Computed values

crystal	space group	system	theory	remark	specific surface energy [J m⁻²]	measured
periclase (magnesium oxide)	-	(110) slab, 8.9 Å thick	revPBE	doubtful: it includes the strain energy of another functional's geometry	2.00	MgO (Fm-3m): mean surface energy 1 J/m² (298 K)
δ-AuSn(10-10) surface	P63/mmc, no. 194	15.3 Å thick	PBE	-	0.52	-
rhombohedral ordered PbS0.5Se0.5(11-20) surface	R-3m, no. 166	6.5 Å thick	PBE	-	0.52	-
Heusler Ni2MnSn(110) surface	Fm-3m, no. 225	8.6 Å thick	CHGNet 0.3.0 (machine-learned potential)	-	0.67	-
tetragonal YScN2(110) surface	P4/mmm, no. 123	11.8 Å thick	PET-OMat-S (machine-learned potential)	-	0.94	-
monoclinic ordered GeS0.2Te0.8(010) surface	Cm, no. 8	8.2 Å thick	r²SCAN	doubtful: it includes the strain energy of another functional's geometry	0.20	-
tetragonal LiSbTe2(100) surface	P-421m, no. 113	11.0 Å thick	r²SCAN	doubtful: it includes the strain energy of another functional's geometry	0.26	-
orthorhombic ordered PbSe0.5Te0.5(110) surface	Pmc21, no. 26	9.5 Å thick	MACE-MPA-0 (machine-learned potential)	-	0.16	-